Calculated properties

## monoclinic Ba<sub>4</sub>SiCl<sub>4</sub> (001) (C2/m), 9.7 Å thin film
r2SCAN+D3(BJ)-ATM results
calculated bandgap: 0.58 eV

## trigonal AlInPSb (P3m1), neutral Al antisite on the Sb site, supercell of 36 atoms
r2SCAN results
electronic density of states near the Fermi level (within about 0.4 eV): 0.118 states/eV per atom

## Ta<sub>2</sub>Te<sub>3</sub>, substitutional Se on the Te site (site 1 of 3) in a sheet, 1/18 substitution
MACE-MPA-0 (machine-learned potential) results
substitution energy: -0.63 eV

## rhombohedral Ga<sub>4</sub>InAs<sub>2</sub>Sb<sub>3</sub> (R3m)
r2SCAN results
unit-cell parameter a: 4.271 Å
unit cell dimension c: 52.30 Å
crystal density: 5.478 g/cc
avg. NN distance r<sub>NN</sub>: 2.562 Å
minimum atomic pair distance r<sub>min</sub>: 2.458 Å

## orthorhombic NiTaTe<sub>2</sub> (Pmna), two-dimensional crystal, 2-layer stack
r2SCAN+rVV10 results
energy of cleavage: 0.40 J m⁻²

## orthorhombic In<sub>5</sub>AlRh<sub>2</sub>Y<sub>6</sub>Ge<sub>4</sub> (Amm2)
PBEsol results
formation energy: -0.81 eV atom⁻¹

## orthorhombic CoV<sub>11</sub> (001) (Immm), 6.1 Å thin film
r2SCAN+rVV10 results
electronic density of states near the Fermi level (within about 0.2 eV): 1.560 states/eV per atom

## TaCuGa2 (P4/mmm), Hg substituting for Ga, 1 in 16
r2SCAN results
electronic density of states near the Fermi level (within about 0.4 eV): 0.219 states/eV per atom